First-principles data

Compound & Space group & Functional & Result \\
\hline
cesium hafnium fluoride (Cs2HfF6) & Fm-3m, #225 & DFT (LDA) & lowest optical phonon frequency at Γ (imaginary shown as negative) 66.53 cm-1 \\
strontium molybdenum oxide (Sr3MoO6) & C2/m, #12 & DFT-HSE06 & calculated VBM–CBM gap 3.66 eV \\
Nb4Co3Ir & I4/mmm & r²SCAN+SOC & mean atomic volume 14.5 Å³/atom \\
MgCN2 & I-4m2 & AFQMC & cohesive energy 5.285 eV atom⁻¹ \\